1. Si(111) with CH₃ chemisorbed on all top-layer Si atoms, one per atom, surface Si atom (bonded to 3 Si, and to O of the adsorbate; 2.0 Å below the adsorbate-free surface's top heavy atom) beside reacted N2O (turned into CH3N2O (with CH3 from the slab, on Si)), coverage 0.87 per nm²: PBEsol ΔSCF on r2SCAN+rVV10 geometries (remark: other products may be lower) binding energy Eb of the silicon 2p3/2 level with respect to the vacuum level of the surface without adsorbates (calibrated to one measured line) 104.01 eV, binding energy offset of the silicon 2p3/2 photoemission peak from the substrate's own peak 0.80 eV
2. bare TiO₂ anatase (101) surface, Si atom (bonded to 4 F, and to O of the surface) of intact adsorbed SiF4, coverage 0.86 per nm²: HSE06 ΔSCF on r2SCAN+rVV10 geometries (remark: its lab check passed, but had no case like this; at best metastable, as a reacted form is lower) binding energy Eb of the silicon 2p3/2 level with respect to the vacuum level of the surface without adsorbates (calibrated to one measured line) 109.34 eV
3. bare α-Al2O3(0001), Si atom (bonded to 2 F, and to O of the surface) of intact adsorbed SiF2, coverage 0.73 per nm²: HSE06 ΔSCF on r2SCAN+rVV10 geometries (remark: its lab check passed, but had no case like this; partly dissociated, with a bond stretched by over 18%; at best metastable, as a reacted form is lower) binding energy Eb of the silicon 2p3/2 level with respect to the vacuum level of the surface without adsorbates (calibrated to one measured line) 107.58 eV
4. β-Si₃N₄(0001) surface with 6.0 NH₂ and 6.0 NH groups per nm², Si atom (in a molecule with no bond to the surface; bonded to 4 O) of intact adsorbed Si(OEt)4, coverage 0.67 per nm²: PBEsol ΔSCF on r2SCAN+rVV10 geometries (remark: its lab check passed, but had no case like this) binding energy Eb of the silicon 2p3/2 level with respect to the vacuum level of the surface without adsorbates (calibrated to one measured line) 106.72 eV, binding energy offset of the silicon 2p3/2 photoemission peak from the substrate's own peak 2.17 eV
5. bare, unpassivated (001) surface of the C54 polymorph of TiSi₂, surface Si atom (bonded to 3 Si and 4 Ti, and to Si of the adsorbate; 0.1 Å above the adsorbate-free surface's top heavy atom) beside reacted SiMeCl3 (split into CH3Cl2Si (on Si and Ti) and Cl (on Ti)), coverage 0.64 per nm²: PBEsol ΔSCF on r2SCAN+rVV10 geometries (remark: its lab check passed, but had no case like this; the thin slab distorts; the surface is metastable, as it has a lower form; other products may be lower) BE(Si 2p3/2) relative to the Fermi edge with single-line experimental calibration 99.57 eV, binding energy offset of the silicon 2p3/2 photoemission peak from the substrate's own peak 0.42 eV
6. adsorbate-free (100) surface of Si₀.₅Ge₀.₅ with p(2×2)-ordered tilted dimers, surface Si atom (bonded to 3 Ge, and to Cl of the adsorbate; 0.5 Å below the adsorbate-free surface's top heavy atom) beside reacted BCl3 (split into BCl2 (on Ge) and Cl (on Si)), coverage 0.82 per nm²: r2SCAN ΔSCF on r2SCAN+rVV10 geometries (remark: its lab check passed, but had no case like this; one random arrangement of the alloy; other products may be lower) binding energy Eb of the silicon 2p3/2 level with respect to the vacuum level of the surface without adsorbates (calibrated to one measured line) 105.01 eV, binding energy offset of the silicon 2p3/2 photoemission peak from the substrate's own peak 0.80 eV, Si 2p3/2 CLS in the initial-state approximation, relative to the substrate peak 0.65 eV, final-state contribution to the Si 2p3/2 core-level shift relative to the substrate peak 0.15 eV
7. (101) face of alpha-cristobalite (SiO₂) bearing 4.9 fluorine atoms per square nanometer, surface Si atom (bonded to 3 O and F, and to O of the adsorbate; 1.3 Å below the adsorbate-free surface's top heavy atom) beside intact adsorbed AlMe2(OiPr), coverage 0.61 per nm²: r2SCAN ΔSCF on r2SCAN+rVV10 geometries (remark: its lab check passed, but had no case like this) binding energy Eb of the silicon 2p3/2 level with respect to the vacuum level of the surface without adsorbates (calibrated to one measured line) 109.92 eV, binding energy offset of the silicon 2p3/2 photoemission peak from the substrate's own peak 0.14 eV, Si 2p3/2 CLS in the initial-state approximation, relative to the substrate peak 0.36 eV, final-state contribution to the Si 2p3/2 core-level shift relative to the substrate peak -0.22 eV
8. AlN(0001), with three F for every four top Al atoms, Si atom (in C3H9Si; bonded to 3 C, and to F of the surface) of reacted SiMe3Cl (split into C3H9Si (on F) and Cl (on Al)), coverage 1.00 per nm²: r2SCAN ΔSCF on r2SCAN+rVV10 geometries (remark: its lab check passed, but had no case like this; the slab has an unscreened polarization field; the slab's own field lowers the top's lines by roughly 0.55 eV against the substrate's; other products may be lower) binding energy Eb of the silicon 2p3/2 level with respect to the vacuum level of the surface without adsorbates (calibrated to one measured line) 107.15 eV